Compound; System; Theory; Result
rock salt AlN with Zn on 33.3% of the cation sites and Ta on 16.7% of the cation sites; stress-free, one quasi-random Al24Zn16Ta8N48 cell; r2SCAN+rVV10; "ECN(Al) 5.6; d_mean(Al), bond length 2.046 Å; ECN(Ta) 5.5; d_mean(Ta), bond length 2.070 Å; ECN(Zn) 5.6; d_mean(Zn), bond length 2.163 Å"
Al-substituted Ga₀.₇₅Sc₀.₂₅N in the rocksalt structure (Al cation-site fraction 50%); relaxed lattice parameters and positions (zero stress), one Al₂₄Sc₁₂Ga₁₂N₄₈ SQS, no configurational averaging; r2SCAN+rVV10; "ECN(Al) 5.9; d_mean(Al), bond length 2.066 Å; ECN(Sc) 5.9; d_mean(Sc), bond length 2.165 Å; ECN(Ga) 5.8; d_mean(Ga), bond length 2.103 Å"